First-principles data

Task: estimate the PBEsol on r²SCAN+rVV10 geometries result for a free-standing (001) film of 6 cation layers cut from polar orthorhombic (Pca21) ZrO2 (polar axis c, 1×2 cell, with 2 × (OH⁻ added on the positive face and H⁺ added on the negative face), doped with 2 Lu for Zr and 1 O vacancy per 53 Å² cell, dopants in the middle layers) (remark: not checked against measurements; the doped film is only metastable; includes a rearrangement of a face).
Answer: solution energy (taking up bixbyite Lu2O3 and giving off monoclinic ZrO2) -0.093 eV per Lu